First-principles data

r2SCAN run on Si dangling bond (backed by two Si and one O) with P in place of the Si near the interface of SiO2 on Si0.75Ge0.25(001) strained to Si, d_int = 0.8 Å (in Si₀.₇₅Ge₀.₂₅, from interface #2) (remark: one site in one model; shallow levels aren't counted) finished: stable charge across the gap of Si0.75Ge0.25 = 0.00 e